Calculated properties

Compound, Space group, Case, Theory, Remark, Result
α-cristobalite SiO₂(101) with a surface NH₂ density of 4.9 nm⁻², -, "reaction N-H* + SiH3(NiPr2) → N-SiH3* + HNiPr2 (first ligand exchange), cell area 1.63 nm²", r²SCAN+rVV10, "the surface is metastable, as it has a lower form", equilibrium length of the product's newly created Si-N bond 1.72 Å
glassy InGaZnO₄, -, "O atom (neighbours In at 2.10 Å (which has 5 O), In at 2.22 Å (6 O), In at 2.24 Å (5 O), In at 2.39 Å (6 O)), no defects, quench #2", r²SCAN ΔSCF, not checked against measurements; a learned potential made the glass, O 1s core-level shift (CLS) from the mean O binding energy in the pristine film 0.20 eV
amorphous HfO2 with 6.7 OH per nm², -, "reaction O-H* + HfCp2Cl2 → O-Hf(C5H5)2Cl* + HCl (HfCp2Cl2 = dichlorobis(cyclopentadienyl)hafnium) at a full inhibitor layer of acetic acid (bound by AcOH + OH* → C2H3O2* + H2O; 6.7 per nm²), less one molecule per cell,, 1.19 nm² cell", ωB97M-V//r²SCAN+rVV10, "not checked against measurements; a lower path may exist; a surface atom is drawn up, over an unknown barrier; an unconfirmed saddle; one patch of a glass that a learned potential made", "apparent activation energy relative to the separated reactants 1.02 eV; reaction barrier from the adsorbed state 1.90 eV; change in transition-state energy on inhibition, inhibited minus uninhibited, most favourable site on each surface 1.64 eV"
β-Si3N4, P63/m, "C on N's site next to C on Si's site, charge +2, spin 1/2, on the N site with 3 Si at a mean 1.73 Å, about Cs symmetry, nucleus: Si with 4 N at 1.71 to 1.74 Å, 2.78 Å from the atom with the most spin, mean of 2 alike", PBEsol on HSE06 geometries, -, Voronoi atomic spin population ρ 0.022 electrons
first transition state for cleavage of the Si–Ge bond in the SiGe cluster model Si(GeH₃)₂(OH)-GeH₃ by HF₂⁻ in aqueous solution, -, "3 further explicit waters, etchant at 1 mol/L, associative path; at this point: Si-F forms and 2 H transfers", B3LYP-D4/C-PCM, -, Si–Ge distance to the leaving group 2.445 Å; modulus of the imaginary frequency ωi 134 cm^-1; interatomic distance r(Si-F) for the developing bond 2.170 Å; angle between the incoming and leaving groups at the reaction center 178 degrees
Ru, #194, "(101̄0) biaxial tension, equal in-plane strains, zero out-of-plane normal stress", DFT-r2SCAN, past the first instability in r2SCAN, stiffness of the softest long-wavelength acoustic mode at 6% biaxial strain 111.8 GPa; stiffness of the softest long-wavelength acoustic mode at 8% biaxial strain 77.7 GPa; stiffness of the softest long-wavelength acoustic mode at 12% biaxial strain 17.7 GPa
"amorphous mixed oxide of indium, gallium and zinc in the atomic proportions 1:4:1", -, "Ga atom (bonded to 5 O; 2.83 Å from the defect) at an O vacancy holding one H (charge -1; as H on metal; the missing O was bonded to 3 Ga; nearest metals Ga at 1.8 Å, Ga at 2.2 Å, Ga at 2.4 Å, Ga at 2.8 Å and Zn at 3.2 Å)", HSE06 on r²SCAN geometries, "such values missed their lab check; a learned potential made the glass; it may ionize in a larger cell; metals trap two of the electrons, and in HSE06 such forms are almost never as stable as charge +1; the sign means little, as η is near 1", NQCC C_Q for Ga-71 16.8 MHz
CH₂NH adsorbate on a Sc/Si-terminated ScSi(010) slab (bulk axes c < a < b), -, -, rev-vdW-DF2, -, change in zero-point vibrational energy (ZPVE) upon adsorption -0.03 eV; net Bader charge of the adsorbate -1.10 e; adsorption-induced work function change at a coverage of one adsorbate per 1.16 nm² 0.29 eV; highest harmonic vibrational frequency of the adsorbate 3403 cm^-1